{"formula": "(0001) surface of GaN with three fluorine atoms for every four outermost gallium atoms", "case": "surface Ga atom (bonded to 3 N and F; 1.8 Å below the surface's top heavy atom; one of 6 alike)", "xc": "HSE06 ΔSCF on r2SCAN+rVV10 geometries", "remark": "its lab check passed, but had no case like this; the slab has an unscreened polarization field; the slab's own field lowers the top's lines by roughly 0.2 eV against the substrate's", "Ga 2p3/2 BE shift from the substrate signal [eV]": 0.47}
{"formula": "low-density non-crystalline InGaZnO4 (mass density 4.75 g/cm³)", "case": "In atom (bonded to 5 O and 1 H; to 5 O without the defect; 1.90 Å from the defect) at interstitial H (charge -1; as H on metal; nearest metals Zn at 1.7 Å, In at 1.9 Å, In at 3.4 Å, Zn at 3.5 Å and Ga at 3.5 Å)", "xc": "DFT-r2SCAN", "remark": "not checked against measurements; a learned potential made the glass; usually not the lowest form at this charge; includes a lasting rearrangement of the glass; without the cell's charged background, about 0.2 eV higher per unit of positive charge; with the core hole its sign may differ", "In 1s BE shift (initial state only) vs. mean In BE of the defect-free film [eV]": -0.15, "In 1s binding energy shift in the initial-state approximation, relative to the same atom without the defect [eV]": -0.39}